First-principles data

When NbBSe (R-3m) (+1.5% uniaxial strain along [1-100]) is calculated with rVV10, the N(E) within ~0.2 eV of E_F is 0.244 states/eV per atom, the E_strained − E_unstrained is 2.576 meV per atom and the uniaxial stress (tension positive) is 3.452 GPa. We ran PET-OMAD-S (machine-learned potential) on ordered Hf0.5Zr0.5TaGe (I4mm) and found that its average volume per atom is 18.1 Å3/atom. We ran MACE-MPA-0 (machine-learned potential) on RbAuS (P-6m2) and found that its heat of formation is -0.60 eV atom⁻¹. We ran MACE-MPA-0 (machine-learned potential) on ordered BeSn0.5Si0.5P2 (I-4) (+3% biaxial strain in the (001) plane) and found that its average volume per atom is 18.9 Å3/atom. We ran LDA on FePtNi (I4mm) (+2.4% biaxial strain in the (110) plane) and found that its magnetization M is 1.18 μ_B/atom. We ran PBEsol on ordered W0.5Mo0.5Pt (Pmmm) (on the lattice of WMoRh2) and found that its N(E) within ~0.2 eV of E_F is 0.925 states/eV per atom, its ħω_p (directional average) is 6.014 eV and its ⟨ρλ⟩ (orientational average) is 7.014 10⁻¹⁶ Ω m². We ran optPBE-vdW on In4PAsSb2 (Pmm2) (+0.5% biaxial strain in the (001) plane) and found that its E_strained − E_unstrained is 0.300 meV per atom and its direction-averaged in-plane stress σ_ip (positive for tension) is 0.294 GPa. When CrMoAu10 (C2/m) is calculated with PET-OMat-S (machine-learned potential), the transverse wave speed c_T in a polycrystalline solid is 1.382 km s⁻¹ and the Debye temperature from elastic wave velocities is 178.8 K. When ordered Hf0.5Zr0.5TaV2Ge2 (I4mm) is calculated with PBEsol, the calculated bandgap energy is 0.00 eV. We ran r2SCAN on bismuth oxyselenide (I4/mmm) and found that its elastic tensor component C44 is 8.88 GPa, its Hill-averaged Poisson ratio is 0.361, its longitudinal sound velocity v_l (polycrystalline) is 3.605 km s⁻¹, its transverse wave speed c_T in a polycrystalline solid is 1.683 km s⁻¹ and its Debye temperature from elastic wave velocities is 212.7 K. Measurements on it find a Poisson's ratio of 0.36, a longitudinal speed of sound of 3541 m/s and a transverse speed of sound of 1637 m/s. We ran PBEsol on CdSiPBi (I212121) and found that its frequency of the lowest Γ-point optical mode (negative values denote imaginary frequencies) is 29.67 cm-1. When ZrTiAu (Imma) is calculated with PBEsol, the N(E) within ~0.2 eV of E_F is 1.318 states/eV per atom, the Hill shear modulus is 58.34 GPa, the Hill-averaged Young's modulus is 154.2 GPa, the ħω_p (directional average) is 3.513 eV, the ⟨ρλ⟩ (orientational average) is 10.43 10⁻¹⁶ Ω m² and the Hill-averaged Poisson ratio is 0.322. When ordered Mg0.5Hg0.5SnAsP (C2) is calculated with PBEsol, the average volume per atom is 26.3 Å3/atom. When monoclinic bismuth oxide (+1.6% biaxial strain in the (001) plane) is calculated with r2SCAN (remark: without LO-TO splitting), the maximum zone-center phonon frequency (no LO-TO splitting) is 547 cm-1. When GaPOS3 (P1) (+2.4% uniaxial strain along [001]) is calculated with SevenNet-0 (machine-learned potential), the E_strained − E_unstrained is 1.035 meV per atom and the uniaxial stress (tension positive) is 0.636 GPa. We ran rSCAN on Nb2Cu3Ag (P-6m2) (remark: doubtful: it includes the strain energy of another functional's geometry) and found that its heat of formation is 0.09 eV atom⁻¹. We ran HSE06 on MnBeGeSiAs4 (I-4) and found that its calculated bandgap energy is 0.62 eV. We ran PBEsol on LaAuS2 (P21/m) and found that its average volume per atom is 30.3 Å3/atom. We ran PBEsol on Ti3SiN2 (P6_3/mmc) (on the lattice of Ti3GeN2) and found that its basal-plane resistivity due to electron-phonon scattering at 300 K is 43.35 uOhm cm, its c-axis resistivity due to electron-phonon scattering at 300 K is 56.40 uOhm cm, its electron-phonon coupling parameter is 0.474 and its electron mean free path (EMFP) at 300 K is 3.840 nm. We ran PBEsol on rubidium tetrabromozincate (I4/mmm) (remark: without LO-TO splitting) and found that its maximum zone-center phonon frequency (no LO-TO splitting) is 160 cm-1. When SnSi3CGe3 (Amm2) is calculated with LDA, the N(E) within ~0.2 eV of E_F is 0.246 states/eV per atom. When Sn2GeSi (C2) (+2.4% uniaxial strain along [100]) is calculated with GFN1-xTB (tight binding), the E_strained − E_unstrained is 3.568 meV per atom and the uniaxial stress (tension positive) is 1.673 GPa. When Sc2MoSi5 (I4mm) is calculated with MS-PBEl, the N(E) within ~0.2 eV of E_F is 0.510 states/eV per atom. When Sn7Ge3PbSi (P3m1) is calculated with PBEsol, the heat of formation is 0.10 eV atom⁻¹.